Formula	Symmetry	System	Method	Remark	Result
monoclinic HfN4Si2	Pm	neutral N vacancy (VN) (site 2 of 8), cell size N_atoms = 28	rSCAN	doubtful	net spin moment of the cell 1 μB
(11-20)-oriented trigonal CGeSi2 surface	P3m1	film thickness 8.5 Å	DFT-r2SCAN	doubtful	density of states within about 0.2 eV of the Fermi level 0.117 states/eV per atom
tetragonal AuO2	I4_1/amd	-	PBE+D3(BJ)	-	density of states within about 0.2 eV of the Fermi level 0.367 states/eV per atom
Ni2B	I4/mcm	(101) surface, 6.5 Å film	DFT-PBE	-	mean distance to the nearest neighbour 2.023 Å; distance between the film's outermost nuclei 5.247 Å; shortest distance between two atoms 1.954 Å
LiZnPTe3Se	P1	-	DFT-r2SCAN	doubtful: it includes the strain energy of another functional's geometry	energy of mixing from LiZnPTe4 and LiZnPSe4 in the I-4 structure 16.03 meV/atom
ScInN2	C2/m	-	MACE-MPA-0 (machine-learned potential)	without LO-TO splitting	top optical phonon 525 cm⁻¹
tetragonal ordered AlAs0.5P0.5	P-4m2	neutral As vacancy (VAs), cell size N_atoms = 32	revPBE	-	net spin moment of the cell 0.926 μB; largest spin moment on one atom 0.041 μB
(1 1 0)-oriented B2 CoHf surface	-	film thickness 4.5 Å	DFT-PBE	-	density of states within about 0.2 eV of the Fermi level 0.810 states/eV per atom; largest spin moment on one atom 0.000 μB
tetragonal AsSiTa	P4/nmm	-	DFT-PBEsol	-	density of states within about 0.4 eV of the Fermi level 0.250 states/eV per atom
BiSbSnTe4	-	atomically thin sheet	HSE03	doubtful	electron affinity 4.30 eV
monoclinic ordered BiSbS1.5Te1.5	C2/m	atomically thin sheet, 2-layer-thick film	optB88-vdW	-	cleavage energy 0.34 J/m²
trigonal CNNbTa	P3m1	H replacing N (HN), x_H = 11.1%	DFT-PBE	-	lattice constant a 3.004 Å; lattice constant c 5.769 Å; mean distance from the doped site to its 6 nearest neighbours 2.314 Å; change in volume per atom 0.233 %
GaAlS3	C2/m	(001) surface, 13.5 Å film	DFT-PBEsol	-	electron affinity 5.24 eV
tetragonal SSiZr	P4/nmm	O replacing S (OS), 1-in-8 replacement	DFT-HSE06	-	computed gap between filled and empty levels 0.000 eV
AlBMo MAB phase	-	neutral Al vacancy (VAl), 30-atom supercell, referenced to the pure elements	DFT-PBE	doubtful: it includes the strain energy of another functional's geometry	defect formation energy 1.31 eV
orthorhombic ordered PdSi0.5Ge0.5	Pmc2_1	-	DFT-r2SCAN	doubtful: it includes the strain energy of another functional's geometry	energy of mixing from PdGe and PdSi in the Pnma structure 14.30 meV/atom